First-principles data

DFT (r2SCAN) run on low quartz (SiO2), cadmium dopant on a silicon site (CdSi) finished: Q_Bader(Cd), q = -2 = 1.33 e
hybrid DFT (HSE06) run on interstitial H near the interface of amorphous SiO2 on amorphous InGaZnO4, 0.6 Å into the amorphous SiO2 from interface 2, bonded to 1 O at charge +1, bonded to 1 In + 1 Zn at charge -1 (remark: one site in one model) finished: spin-only total magnetic moment of the supercell, charge state +1 = 0.00 μB, nearest-neighbour distance of the H atom (H–O), q = +1 = 0.971 Å, IAO-based partial atomic charge on H at total charge +1 = 0.42 e
r2SCAN ΔSCF on r2SCAN+rVV10 geometries run on (10-10)-oriented AlN whose outermost Al atoms each carry one NH2 and whose outermost N atoms each carry one H, surface N atom (bonded to H and Al, and to Si of the adsorbate; accepting an H bond from N, donating an H bond to N; 0.1 Å above the adsorbate-free surface's top heavy atom) beside the adsorbed product of the step N-H* + SiMe3(NMe2) → N-SiMe3* + HNMe2, coverage 1.08 per nm² (remark: its lab check passed, but had no case like this; the product may have lower forms) finished: N 1s binding energy (referenced to the vacuum level of the adsorbate-free surface, calibrated to one measured line) = 401.24 eV, N 1s core-level shift with respect to the substrate line = 0.37 eV, N 1s XPS shift due to initial-state effects, measured from the substrate's own peak = -0.18 eV, N 1s final-state shift vs. the substrate line = 0.55 eV
r2SCAN+rVV10 run on P21/c monoclinic HfO2 with cation-site Gd (6.25%) and anion-site F (3.12%), stress-free, one quasi-random Hf30Gd2O62F2 cell finished: average Z*_Born(Gd) = 3.99 e, average Z*_Born(Hf) = 5.11 e, average Z*_Born(O) = -2.55 e, average Z*_Born(F) = -1.54 e